Computed values

formula  symmetry  system  theory  remark  result
(-111)-oriented monoclinic HfO₂ with a hydroxylated surface holding 2.3 terminal OH, 2.3 bridged OH and 2.3 H₂O per square nanometre  -  Zr atom (in C6H18N3Zr; bonded to 3 N, and to 2 O of the surface) of the adsorbed product of the step O-H* + Zr(NMe2)4 → O-Zr(NMe2)3* + HNMe2, areal coverage of 0.76 per square nanometer  r²SCAN ΔSCF on r²SCAN+rVV10 geometries  its lab check passed, but had no case like this; its calibration, in a metal, may not carry over; the product may have lower forms; less sure for a transition metal in a compound  core-level Zr 3d5/2 binding energy (from the vacuum level of the adsorbate-free surface, calibrated to one measured line) 185.92 eV
Al₂AsSb  P-4m2  F interstitial, alloy with ordered site occupancies  r²SCAN+rVV10 with HSE06 band edges  a lower state may be missing; a charge may not be stable  highest stable charge 1 e
Fe(110) (one adatom)  -  reaction Fe* + CH3COOH(g) → Fe(CH3COO)(g) + 0.5 H2(g) at the added Fe atom (originally bonded to 4 Fe), lateral cell area of 1.44 nm²  rev-vdW-DF2//r²SCAN+rVV10  not checked against measurements  overall reaction energy per atom removed 2.98 eV
Ga₂O₃ in the amorphous state  -  Ga atom (neighbours O at 1.81, 1.85 and 1.88 Å; H at 1.56 Å; nearest metal Ga at 3.08 Å; 1.56 Å from the defect) at an O vacancy holding one H (charge 0; as H on metal; the missing O was bonded to 3 Ga; nearest metals Ga at 1.9 Å, Ga at 2.1 Å, Ga at 2.3 Å, Ga at 3.1 Å and Ga at 3.1 Å)  HSE06 on r²SCAN geometries  a learned potential made the glass; this form is never the stable one in HSE06  net s spin on the atom (in its PAW sphere) 0.020 electrons; net p spin on the atom (in its PAW sphere) 0.018 electrons; net d spin on the atom (in its PAW sphere) 0.001 electrons
gaseous TiF4(PH3)  -  name: tetrafluoro(phosphine)titanium  binary-encounter-Bethe (BEB) theory on G0W0 levels//ωB97X-D3(BJ)  not checked against measurements  electron-impact ionization rate coefficient (Maxwellian electrons, kT = 2 eV) 7.8e-17 m³/s; electron-impact ionization rate coefficient (Maxwellian electrons, kT = 3 eV) 9.9e-16 m³/s; electron-impact ionization rate coefficient (Maxwellian electrons, kT = 5 eV) 9.2e-15 m³/s; electron-impact ionization rate coefficient (Maxwellian electrons, kT = 10 eV) 6.2e-14 m³/s
Mo(CO)₆–MoSi₂(110) adsorption system (tetragonal substrate, molybdenum/silicon surface termination)  -  -  detailed balance with unit sticking on optB88-vdW//rev-vdW-DF2  the same calculation in rev-vdW-DF2 missed its lab check on binding energies  log10 of the desorption rate constant in s⁻¹ (200 °C) 5.6; log10 of the desorption rate constant in s⁻¹ (300 °C) 7.7; log10 of the desorption rate constant in s⁻¹ (400 °C) 9.1
β-silicon nitride  -  Ti substitutional on Si adjacent to antisite Si on the N sublattice, charge +3, spin 1, on the N site with 3 Si at a mean 1.74 Å, about Cs symmetry, nucleus: N with 3 Si at 1.74 to 1.78 Å and 1 Ti at 2.59 Å, 2.59 Å from the atom with the most spin, mean of 2 alike  hybrid DFT (HSE06)  -  net p spin on the atom (in its PAW sphere) 0.002 electrons
zinc-blende ZnSe  F-43m  N on Se's site next to a vacancy of Se, charge +1, Cs symmetry, local vibrational mode: the highest of 4, mainly a stretch of Zn-N  DFT (r2SCAN)  the structure may be metastable in r2SCAN  harmonic wavenumber 609 cm-1; harmonic wavenumber (64-site cell, one k-point) 613 cm-1; harmonic wavenumber (¹⁵N in place of ¹⁴N at the defect's N) 590 cm-1